Calculated properties

calcium tetrafluoroborate (Ca(BF4)2) (space group No. 148) was studied in r2SCAN+rVV10, where its average Bader charge of Ca equals 1.77 e, its average Bader charge of B equals 2.53 e and its average Bader charge of F equals -0.85 e.